DFT results

low-density a-InGaZnO4 model with ρ = 5.24 g·cm⁻³, O atom (bonded to 3 In and 1 Zn; 3.11 Å from the defect) at interstitial H (charge -1; as a hydroxyl; nearest metals Zn at 2.3 Å, Zn at 2.6 Å, In at 2.9 Å, In at 3.0 Å and In at 3.3 Å) by r²SCAN (remark: such values missed their lab check; a learned potential made the glass; metals trap two of the electrons, and in HSE06 such forms are almost never as stable as charge +1) → electric quadrupole coupling constant C_Q of the O-17 nucleus -1.15 MHz, asymmetry parameter η of the electric field gradient tensor 0.65
bond-switch-generated a-SiO2 of normal density, one Ne atom, min.-energy site, 1 cell, d(center–nearest atom) = 3.1 Å in pristine glass, min. contact d(Ne···O) = 3.10 Å by PBE0-D3(BJ) on r²SCAN+rVV10 geometries (remark: not checked against measurements; the glass is a bond-switching model) → solution energy (relative to the free gas, negative if bound) -0.10 eV